Calculations on a Si-centred dangling bond with O₂Si back-bonds near the interface of SiO2 grown on Si(110) (1.4 Å into the amorphous SiO2 from interface 1, total charge 0, reaction: Si-H + HF → Si-F + H2) with r2SCAN (remark: one path at one site in one model; the products have a lower arrangement; only H's modes are counted; not checked against measurements) yield a zero-point correction to the forward barrier (with hydrogen) of -0.136 eV, a zero-point correction to the forward barrier (with deuterium) of -0.097 eV, a zero-point correction to the reverse barrier (with hydrogen) of -0.027 eV, a zero-point correction to the reverse barrier (with deuterium) of -0.019 eV, a zero-point correction to the reaction energy (with hydrogen) of -0.110 eV and a zero-point correction to the reaction energy (with deuterium) of -0.078 eV.

With r2SCAN, we obtain for defect-free O site near the all-amorphous interface of Al2O3 on InGaZn4O7 (1.3 Å into the amorphous Al2O3 from interface 2, total charge +1, reaction: O-H → H on another O, sought towards the channel's middle) (remark: one path at one site in one model; the reactants have a lower arrangement; the products have a lower arrangement; only H's modes are counted; not checked against measurements) a zero-point correction to the forward barrier (with hydrogen) of -0.145 eV, a zero-point correction to the forward barrier (with deuterium) of -0.103 eV, a zero-point correction to the reverse barrier (with hydrogen) of -0.140 eV, a zero-point correction to the reverse barrier (with deuterium) of -0.099 eV, a zero-point correction to the reaction energy (with hydrogen) of -0.005 eV and a zero-point correction to the reaction energy (with deuterium) of -0.004 eV.